At the rev-vdW-DF2 level, the (100) surface plane of Li2AgCd (F-43m, cubic) (9.2 Å film) (remark: doubtful: it includes the strain energy of another functional's geometry) shows a surface energy of 0.86 J/m2.

At the r²SCAN level, the (11-20) surface plane of InN (7.1 Å film) (remark: doubtful: it includes the strain energy of another functional's geometry) shows a surface energy of 1.52 J/m2.

At the GGA-PBE level, the (100) surface plane of Al2B3N5 (C2, monoclinic) (12.5 Å film) (remark: doubtful: it includes the strain energy of another functional's geometry) shows a surface energy of 2.21 J/m2.

According to MACE-MPA-0 (machine-learned potential), the (11-20) surface plane of GaAlNAs (P3m1, trigonal) (7.2 Å film) has a surface energy of 0.24 J/m2.

According to DFT-LDA, the (0001) surface plane of Cu3Sn (P6_3/mmc, hexagonal) (4.2 Å film) has a surface energy of 1.26 J/m2.

At the GGA-PBE level, the (111) surface plane of NiSi2 (Fm-3m, cubic) (12.4 Å film) (remark: doubtful: it includes the strain energy of another functional's geometry) shows a surface energy of 0.97 J/m2.

According to GGA-PBEsol, the (0001) surface plane of InGaO3 (R-3, rhombohedral) (9.4 Å film) has a surface energy of 1.17 J/m2.

According to PET-OMat-S (machine-learned potential), the (11-20) surface plane of Li4CaMgSi2 (R3m, rhombohedral) (6.7 Å film) has a surface energy of 0.68 J/m2.

At the WC level, the (110) surface of ZrAlC2 (P4/mmm) (11.4 Å film) (remark: doubtful: it includes the strain energy of another functional's geometry) shows a surface energy of 1.25 J/m2.

At the DFT-LDA level, the (11-20) surface plane of AlVC2 (R3m, rhombohedral) (4.9 Å film) (remark: doubtful: it includes the strain energy of another functional's geometry) shows a surface energy of 2.40 J/m2.

According to PBE+D2, the (11-20) surface plane of Sc2In (P6_3/mmc, hexagonal) (7.6 Å film) (remark: doubtful: it includes the strain energy of another functional's geometry) has a surface energy of 1.48 J/m2.

According to WC, the (100) surface plane of LaAlO3 (I4/mcm, tetragonal) (5.4 Å film) (remark: doubtful: it includes the strain energy of another functional's geometry) has a surface energy of 1.48 J/m2.

At the DFT-LDA level, the (010) surface plane of In2AlPSb2 (Cm, monoclinic) (6.6 Å film) (remark: doubtful: it includes the strain energy of another functional's geometry) shows a surface energy of 0.67 J/m2.

According to GGA-PBEsol, the (010) surface plane of AgAlSSe (Cc, monoclinic) (12.5 Å film) (remark: doubtful: it includes the strain energy of another functional's geometry) has a surface energy of 0.43 J/m2.

According to GGA-PBEsol, the (11-20) surface plane of YScAlN3 (P3m1, trigonal) (9.5 Å film) has a surface energy of 2.08 J/m2.

At the r²SCAN level, the (010) surface plane of ordered Hf0.6Zr0.4N (Immm, orthorhombic) (9.0 Å film) shows a surface energy of 1.68 J/m2.

According to PET-MAD-S 1.6 (machine-learned potential), the (100) surface plane of ZrPtSi2 (Pmn2_1, orthorhombic) (8.2 Å film) has a surface energy of 1.49 J/m2.

According to PET-OMat-S (machine-learned potential), the (11-20) surface plane of MoSiC2 (R3m, rhombohedral) (7.8 Å film) has a surface energy of 1.87 J/m2.

According to DFT-LDA, the (110) surface of β-Y2Si2O7 (C2/m) (10.7 Å film) (remark: doubtful: it includes the strain energy of another functional's geometry) has a surface energy of 1.36 J/m2.

At the GGA-PBEsol level, the (11-20) surface of CaZnO2 (R-3m) (4.8 Å film) shows a surface energy of 1.51 J/m2.

According to GGA-PBE, the (001) surface plane of PdNiSi2 (P2_1, monoclinic) (13.9 Å film) (remark: doubtful: it includes the strain energy of another functional's geometry) has a surface energy of 0.56 J/m2.

At the GGA-PBEsol level, the (110) surface of TiTaAl2 (Pmmm) (4.6 Å film) shows a surface energy of 2.00 J/m2.

At the GGA-PBEsol level, the (10-10) surface plane of Mg2ZnO3 (P-3m1, trigonal) (10.3 Å film) (remark: doubtful: it includes the strain energy of another functional's geometry) shows a surface energy of 3.13 J/m2.

At the EAM (force field) level, the (111) surface plane of face-centered cubic Co (6.1 Å film) shows a surface energy of 1.95 J/m2. In experiments on Co (Fm-3m), the mean surface energy is 2.282 J/m² (high temperature, near melting point).

At the DFT-LDA level, the (110) surface of zinc-blende AlAs (F-43m) (4.1 Å film) (remark: doubtful: it includes the strain energy of another functional's geometry) shows a surface energy of 0.74 J/m2.

According to GGA-PBEsol, the (100) surface plane of In2GaAs3 (I-4m2, tetragonal) (8.4 Å film) has a surface energy of 0.58 J/m2.

According to WC, the (11-20) surface plane of ordered Sc0.5Al0.5N (R-3m, rhombohedral) (6.1 Å film) (remark: doubtful: it includes the strain energy of another functional's geometry) has a surface energy of 2.85 J/m2.

According to PBE+D4, the (10-10) surface plane of ZnO (11.4 Å film) (remark: doubtful: it includes the strain energy of another functional's geometry) has a surface energy of 1.11 J/m2.

At the GGA-PBE level, the (010) surface plane of ordered Sn0.8Ge0.2S0.6Te0.4 (R3m, rhombohedral) (8.3 Å film) (remark: doubtful: it includes the strain energy of another functional's geometry) shows a surface energy of 0.11 J/m2.

At the GGA-PBE level, the (11-20) surface plane of RbCd4As3 (R-3m, rhombohedral) (4.5 Å film) (remark: doubtful: it includes the strain energy of another functional's geometry) shows a surface energy of 0.40 J/m2.

According to GGA-PBE, the (11-20) surface plane of Si3CGe2 (P3m1, trigonal) (3.6 Å film) (remark: doubtful: it includes the strain energy of another functional's geometry) has a surface energy of 0.44 J/m2.

At the DFT-LDA level, the (010) surface plane of ordered Cd0.5Zn0.5O (Pmc2_1, orthorhombic) (12.1 Å film) shows a surface energy of 1.15 J/m2.